Simulation summary

r2SCAN+rVV10 predicts that the etch step (*Ge)2(*GeH)SiF + HF(g) + H2O(g) → (*Ge)2SiF2 + *GeH2 + H2O(g) (HF breaking the Si-Ge dimer bond, with H2O as the proton's relay) on Si0.5Ge0.5(100)-(2×1), with one H on each dimer atom (reactant-state bonds at one Si centre: r(Si–F) = 1.61 Å, r(Si–Ge) = 2.38/2.39/2.45 Å, cell area = 1.22 nm²) (remark: not checked against measurements; one random arrangement of the alloy) has an E_coads of both molecules before reaction (negative if bound) of -0.90 eV, a reaction energy from the separated reactants to the separated products of -1.48 eV, a final-state energy before desorption, relative to the separated reactants of -1.70 eV and an E_des of the gaseous product of 0.22 eV. r2SCAN+rVV10 predicts that the etch step (*Ge)2(*GeH)GeH + H2O(g) + H2O(g) → (*Ge)2GeH(OH) + *GeH2 + H2O(g) (H2O breaking the Ge-Ge dimer bond, with a second H2O as the proton's relay) on Ge(100)-(2×1):H with one H per dimer atom (cell area 1.28 nm²) (remark: not checked against measurements) has an E_coads (both molecules before reaction, negative when bound) of -0.60 eV, a reaction energy from separated reactants to separated products of 0.05 eV, an adsorbed product complex energy with respect to the isolated reactants of -0.35 eV and a desorption energy of the gas-phase product of 0.40 eV. HSE06-D3(BJ)//r2SCAN+rVV10 predicts that the etch step (*O)2SiF(OH) + HF(g) + HF(g) → (*O)2SiF2 + HF(g) + H2O(g) (HF replacing OH, with a second HF as the proton's relay) on amorphous SiO2 with 4.1 OH per nm² (at a site where one Si atom starts bonded to F at 1.59, O at 1.59, O at 1.61, O at 1.63 Å, 1.45 nm² cell) (remark: not checked against measurements; one patch of a glass that a learned potential made; one site of one small amorphous model; the reference surface relaxed to a lower form; the surface is metastable, as it has a lower form) has an E_coads of both molecules before reaction (negative if bound) of -0.95 eV, a reaction energy from the separated reactants to the separated products of -0.14 eV, a final-state energy before desorption, relative to the separated reactants of -1.04 eV and an energy required to desorb both product molecules into the gas phase of 0.90 eV. r2SCAN+rVV10 predicts that the etch step (*Si)(*SiH)2SiF + HF(g) + HF(g) → (*SiH)2SiF2 + *SiH + HF(g) (HF breaking the Si-Si back bond, with a second HF as the proton's relay) on Si(110), with one H on each top Si atom (1.25 nm² cell) (remark: not checked against measurements) has an E_coads (both molecules before reaction, negative when bound) of -0.74 eV, a reaction energy from separated reactants to separated products of -1.01 eV, an adsorbed product complex energy with respect to the isolated reactants of -1.26 eV and a desorption energy of the gas-phase product of 0.26 eV. ωB97M-V//r2SCAN+rVV10 gives the etch step (*N)2SiF2 + HF(g) + NH3(g) → (*N)SiF3 + *NH + NH3(g) (HF breaking the Si-N back bond, with NH3 as the proton's relay; once the site has reacted with 1 HF) on β-Si3N4(10-10) with 4.5 NH2 and 4.5 NH per nm² (1.32 nm² cell) (remark: not checked against measurements) an E_coads of both molecules before reaction (negative if bound) of -1.30 eV, a reaction energy from the separated reactants to the separated products of -1.03 eV, a final-state energy before desorption, relative to the separated reactants of -1.40 eV and an E_des of the gaseous product of 0.38 eV. r2SCAN+rVV10 predicts that the etch step (*C)3Si(OH) + HF(g) + HF(g) → (*C)3SiF + HF(g) + H2O(g) (HF replacing OH, with a second HF as the proton's relay) on 4H-SiC(0001), with one OH on each top Si atom (0.98 nm² supercell) (remark: not checked against measurements; on the hexagonally stacked one of this polytype's two terraces) has an E_coads of both molecules before reaction (negative if bound) of -1.10 eV, a reaction energy from the separated reactants to the separated products of -0.18 eV, a final-state energy before desorption, relative to the separated reactants of -1.28 eV and an energy required to desorb both product molecules into the gas phase of 1.10 eV.